gas-phase dissociation In(iPr)3 → In(iPr)2 + iPr
functional: ωB97M-V//ωB97X-D3(BJ)
remark: not checked against measurements
ΔE$_{diss}$(0 K): 2.23 eV